First-principles data

YWN3 [C2/c], yttrium antisite on the tungsten site
functional: r2SCAN with HSE06 band edges
N_unpaired (q = +3): 0.00
N_unpaired (q = +2): 1
N_unpaired (q = +1): 0.00
N_unpaired (q = -3): 0.00

4H-SiC [P63mc], B on C's site next to interstitial O
functional: HSE06 hybrid DFT
total magnetization for charge state q = +2: 1 μB
total magnetization for charge state q = +1: 0 μB
total magnetization for charge state q = -1: 0 μB

orthorhombic BiVO4, tin on the bismuth site
functional: r2SCAN with HSE06 band edges
emission bandwidth at 300 K for hole capture by a center of charge -1: 0.56 eV

AgAuCl4 [C2/c], fluorine on the chlorine site, site (0.12, 0.02, 0.41), multiplicity 8, Wyckoff letter f
functional: r2SCAN+rVV10 with HSE06 band edges
(+/0) CTL above the VBM: 0.17 eV
donor ionization energy (+/0): 1.60 eV

SrRuO3 [Pnma], dilute Ag solute
functional: r2SCAN meta-GGA
remark: it replaces Sr; with a chemical potential of -5.52 eV for the replaced atom
enthalpy of solution from the pure element: 0.81 eV

KMnF4·H2O [C2/c], (10-1) face, H termination above HO, from the bulk band edges
functional: HSE06 hybrid DFT
valence band maximum below the vacuum level: 7.5 eV

GaAlN2 [P3m1], magnesium on the aluminum site, at the allowed chemical potentials that minimize its formation energy
functional: r2SCAN with HSE06 band edges
remark: further charges may be stable
midgap formation energy: 0.57 eV

Zr6CN [P-31c], (10-10) surface, ending in half a plane of Zr4N2 over Zr4C
functional: r2SCAN meta-GGA
isotropic part of the surface stress tensor (positive for tension): 2.0 N/m

α-Al2O3 [R-3c], F on O's site next to Mg on Al's site
functional: r2SCAN meta-GGA
minimum energy found with respect to the nearest pair for charge 0 and defect–defect distance 3.22 Å: 0.37 eV
minimum energy found with respect to the nearest pair for charge 0 and defect–defect distance 3.43 Å: 0.40 eV
minimum energy found with respect to the nearest pair for charge 0 and defect–defect distance 3.56 Å: 0.41 eV
minimum energy found with respect to the nearest pair for charge 0 and defect–defect distance 3.86 Å: 0.33 eV
minimum energy found with respect to the nearest pair for charge 0 and defect–defect distance 4.16 Å: 0.27 eV
minimum energy found with respect to the nearest pair for charge 0 and defect–defect distance 4.33 Å: 0.37 eV

K2ZrGe2O7 [C2/c], aluminum on the germanium site
functional: r2SCAN with HSE06 band edges
remark: further charges may be stable
acceptor ionization energy (0/−): 1.89 eV
(0/−) CTL below the CBM: 4.05 eV

SrGe7P12 [R-3], (10-11) face, Ge termination above P, from the bulk band edges
functional: r2SCAN meta-GGA
electron affinity χ: 4.0 eV

walstromite (BaCa2Si3O9), (001) face, O termination above 2 O
functional: r2SCAN meta-GGA
change in distance of the outermost O atoms from the slab midplane on relaxation: -0.17 Å

ZrTiTe4 [P2/m], (001) surface, ending in 2 Te over ZrTi
functional: r2SCAN+rVV10
change in distance of the outermost Te atoms from the slab midplane on relaxation: 0.02 Å

α-quartz SiO2 [P3221], C on O's site next to interstitial Na
functional: r2SCAN meta-GGA
acceptor ionization energy (0/−): 3.52 eV

beta-Ga2O3, sulfur on the oxygen site adjacent to the gallium self-interstitial
functional: HSE06 hybrid DFT
remark: S_O–Ga_i(+5) may not be converged; S_O–Ga_i(+3) may not be converged
(5+/3+) CTL above the VBM: 0.91 eV
(5+/3+) CTL below the CBM: 3.28 eV

Sr2Cu3O5 [Cmmm]
functional: r2SCAN meta-GGA
heat of formation: -1.7 eV/atom

Ti2TaSe6 [P-31m]
functional: r2SCAN+rVV10
computed monolayer bandgap Eg: 0.00 eV

Cu3V0.5P1.5O8 [P-1], random alloy
functional: r2SCAN meta-GGA
mean absolute spin magnetic moment within Cu atomic spheres: 0.68 μB

reidite (ZrSiO4) [I41/a], Al on Zr's site
functional: r2SCAN with HSE06 band edges
remark: further charges may be stable
ZPL energy for electron capture by the 0 charge state: 4.71 eV
relaxation energy for electron capture in charge state 0: 1.11 eV
average vibrational quantum for electron capture by a centre of charge 0: 77 meV
lower bound on the HR factor for electron capture at charge 0: 14.4
classical barrier height Eb for radiationless electron capture at defect charge 0: 2.94 eV
luminescence peak if a centre of charge 0 captures an electron radiatively: 3.61 eV

MgSeO4 [Cmcm], fluorine on the oxygen site, site (0, 0.24, 0.04), multiplicity 8, Wyckoff letter f
functional: HSE06 hybrid DFT
(+/0) CTL above the VBM: 2.64 eV
donor ionization energy (+/0): 2.70 eV
acceptor ionization energy (0/−): 2.77 eV
(0/−) CTL below the CBM: 2.57 eV

AgCu2NbSe4 [P-42m], Nb vacancy, in the growth that favours it most
functional: r2SCAN+rVV10 with HSE06 band edges
remark: further charges may be stable
formation energy in the -4 charge state with the Fermi level at the valence band maximum: 9.71 eV

BeCdSn2As4 [I-4], Cd vacancy
functional: r2SCAN+rVV10 with HSE06 band edges
remark: further charges may be stable
(+/0) CTL above the VBM: 0.18 eV
donor ionization energy (+/0): 0.65 eV
(0/2−) CTL above the VBM: 0.23 eV
(0/2−) CTL below the CBM: 0.60 eV

YCu7O12 [Im-3], (110) face, half a layer of O termination above 2 O and O, from the bulk band edges
functional: HSE06 hybrid DFT
valence band maximum below the vacuum level: 7.6 eV

Sr3VPO8 [R-3m], random alloy
functional: r2SCAN meta-GGA
mixing enthalpy ΔH_mix: 2.6 meV atom⁻¹
symmetric Margules parameter W: 0.066 eV per shared site
ρ_calc: 4.50 g/cm³
V/V_Vegard − 1: 0.0 %